Formula, Space group, Case, Functional, Remark, Result
AgGaS₂O₈, C2/m, -, DFT-r2SCAN, doubtful: two programs disagree under PBEsol, lattice angle β of the conventional cell 91.58 °
Zr₂Sn, -, "film with its surfaces parallel to the (100) planes, thickness ~8 Å, Pb replacing the outermost Sn atoms", WC, -, electron work function 3.84 eV
Co6BSn2, Fm-3m, "(111) surface, 4.3 Å film", r²SCAN+rVV10, -, density of states N(E) averaged over approximately E_F ± 0.2 eV 0.513 states/eV per atom; maximum spin magnetic moment on a single atom 1.653 μ_B
CeRuSi₃, I4mm, "(100) slab, 4.1 Å thick", DFT-r2SCAN, -, surface energy per unit area 1.53 J/m^2
Ga₆PAs₅, P31m, "point defect V_Ga⁰ (site 3 of 3), 36-atom cell, chemical potentials of the pure elements", DFT (LDA), doubtful: it includes the strain energy of another functional's geometry, defect formation enthalpy ΔH_f 3.24 eV
Hf5In, P-62m, "(10-10) surface, 14.1 Å film", DFT-HSE06, -, calculated band gap 0.00 eV
Nb₂Co₃Cu, R3̄m, "point defect V_Nb⁰, 24-atom cell, chemical potentials of the pure elements", PET-OMat-S (machine-learned potential), -, defect formation enthalpy ΔH_f 2.16 eV
Pt₉ZnIn₂, P4/mmm, "point defect Pt_In⁰, 24-atom host supercell", DFT-HSE06, -, density of states N(E) averaged over approximately E_F ± 0.4 eV 0.696 states/eV per atom
TaNbO5, P21/m, -, DFT-r2SCAN, -, formation energy from the elements -3.02 eV atom⁻¹
Zr₃Ti₃NiSb₂, P31m, -, DFT-r2SCAN, -, length of lattice vector a 7.404 angstrom; c-axis lattice parameter 3.680 angstrom
CaPdRuGe₂, I4̄m2, "point defect Pt_Pd, 1-in-5 replacement", mBEEF, -, density of states N(E) averaged over approximately E_F ± 0.4 eV 0.346 states/eV per atom
Hf₂Nb₂CN₃, P2/m, "(110) slab, 5.3 Å thick", PET-OMat-S (machine-learned potential), -, surface energy per unit area 1.58 J/m^2
RbBS₂, R3̄c, "(112̄0) slab, 7.9 Å thick", HISS+SOC, -, calculated band gap 4.13 eV
Ni₄CuSn, C2/m, "(110) slab, 13.0 Å thick", vdW-DF, -, density of states N(E) averaged over approximately E_F ± 0.2 eV 1.123 states/eV per atom
NiAgCu₂, P4/mmm, "point defect Ni_Cu⁰, 32-atom cell, chemical potentials of the pure elements", DFT-PBEsol, -, defect formation enthalpy ΔH_f 0.25 eV
Sc₄As₃Se, Cmmm, "point defect V_Se⁰, 32-atom host supercell", DFT-PBEsol, -, density of states N(E) averaged over approximately E_F ± 0.4 eV 0.310 states/eV per atom